Computed values

Within r²SCAN+rVV10, Ni2Ir (space group Cmcm) is found to have a shear modulus G of 116 GPa and an E of 301 GPa. Within hybrid DFT (HSE06), double perovskite Sr2SmBiO6 is found to have a ΔH_f of -2.42 eV atom⁻¹. Within derived from HSE06, and from the study of self-trapping (r²SCAN, with the carrier's self-interaction removed), with any spin-orbit correction, Zn2HfO4 (space group P4122) is found to have a calculated E_g (incl. any SOC shift) − STH level depth of 3.22 eV. a (11-1)-oriented Y2Rh2Si surface (space group C2/c) was studied in DFT (r2SCAN), where its non-dissociative CH4 adsorption energy with the r2SCAN functional equals -0.22 eV. The (001) surface of Te2O5 (space group P21) was studied in DFT (r2SCAN), where its energy of adsorption of H2O at a metal or metalloid ion site equals -0.80 eV, its energy of adsorption of NH3 at a metal or metalloid ion site equals -0.81 eV and its adsorption energy difference (H2O minus NH3) at a metal or metalloid cation site equals 0.00 eV. The (0001) surface of Nb4AlC3 (space group P63/mmc) was studied in RPA, on RPBE's structures, where its CO adsorption energy (RPA) equals -1.85 eV. CsSnSbTe3 (space group P21/m) was studied in r²SCAN+rVV10, where its ΔH_f equals -0.53 eV atom⁻¹. Within HSEsol, Pb7Sn24BTe32 (space group R3m) is found to have a density of 6.82 g/cm³ and an E_hull (compound itself excluded from the hull) of 48 meV atom⁻¹. A substitutional Te impurity at the Cl site (Te_Cl) in NbSe2Cl2 (space group P-1) was studied in the study of a defect (r²SCAN+rVV10, against HSE06's band edges), where its ΔE_f of the defect at midgap under optimal growth conditions for its formation equals 1.14 eV. Within r²SCAN, against HSE06's band edges, a C interstitial defect (C_i) in InS (space group I4/mmm) is found to have a donor level below the CBM of 0.06 eV and a deepest defect level measured from the nearest band edge of 0.10 eV. Fe3CoAl4 (space group I4/mmm) was studied in DFT (r2SCAN), where its shear modulus G equals 88 GPa and its E equals 217 GPa. Ag18In8GaAl9O36 (space group P-3m1) was studied in r²SCANh, where its ΔH_f equals -1.64 eV atom⁻¹. Within the study of doping limits (r²SCAN, against HSE06's band edges), K2NiF4-type Rb2ZnF4 is found to have an n-type doping limit below the conduction band minimum of 0.99 eV. a (001)-oriented GeSi2O6 surface (space group C2) was studied in DFT (r2SCAN), where its surface formation energy equals 0.59 J m-2. Cu2InAlSe2S2 (space group P1) was studied in the study of doping limits (r²SCAN, against HSE06's band edges), where its n-type doping limit below the conduction band minimum equals 0.42 eV, its p-type Fermi-level pinning energy above the valence-band maximum equals -0.17 eV and its larger of the doping-limit offsets E_C − E_lim(n) and E_lim(p) − E_V equals 0.42 eV. LaRhGe (space group P4/nmm) (no spin) was studied in r²SCAN+rVV10, where its ΔH_f equals -0.93 eV atom⁻¹. a (001)-oriented CuPt2S4 surface (space group P2/m) was studied in DFT (r2SCAN), where its ionization potential equals 5.30 eV. a (110)-oriented Mn3Fe surface (space group Pmmm) was studied in DFT (r2SCAN), where its DFT-r2SCAN adsorption energy of atomic oxygen equals -1.426 eV. The (10-11) surface of ZrFe6Ge6 (space group P6/mmm) was studied in DFT (r2SCAN), where its electron work function equals 4.60 eV. a (112)-oriented Ce2PdGa7 surface (space group P4mm) was studied in DFT (r2SCAN) (remark: on the PdGa side of (112), S next to Ce, H to Ce and Pd), where its kinetic barrier to dissociation of surface-bound H2S with the r2SCAN meta-GGA equals 0.01 eV and its H2S dissociation TS energy (r2SCAN) equals -0.633 eV. andalusite (Al2SiO5) was studied in DFT (r2SCAN), where its separation between the STH level and the top of the valence band equals 2.72 eV and its self-trapping energy E_ST of a hole equals 1.17 eV. The (010) surface of RbGdCdSe3 (space group Cmcm) was studied in r²SCAN+rVV10, where its ionization potential equals 3.41 eV. Within DFT (r2SCAN), Sr8Y3Cu8InNb4O32 (space group P1) is found to have a density of 5.95 g/cm³, an E_hull (compound itself excluded from the hull) of 29 meV atom⁻¹ and a cohesive energy (E_coh) of 5.68 eV atom⁻¹. a (01-18)-oriented GaAlSbAs surface (space group R3m) was studied in r²SCAN+rVV10, where its surface formation energy equals 0.75 J m-2.